compound	symmetry	functional	remark	magnetic moment [μB/atom]
trigonal ZnCdMgBi2Br12	#149	r²SCAN	-	0.00
monoclinic WTi6O15	#11	r²SCAN+rVV10	-	0.00
triclinic VZr6Br11	#2	r²SCAN+rVV10	-	0.00
Cu3AsTe4	P-43m	r²SCAN	-	0.00
tetragonal AgRhGd2	#123	r²SCAN	the magnetic order is undecided	0.00
orthorhombic Zr3Sr4O10	#61	r²SCAN	-	0.00
orthorhombic InMgY3CaSe8	#26	r²SCAN+rVV10	-	0.00
monoclinic Si6C6H7	#8	r²SCAN	-	0.00
trigonal LuSbBr3	#147	r²SCAN+rVV10	-	0.00
tetragonal GaMgBaLiSiN4	#82	r²SCAN	-	0.00
Lu2NiSb2	R3m	r²SCAN	-	0.00
cubic Al4InNa3Rb8F24	#221	r²SCAN	-	0.00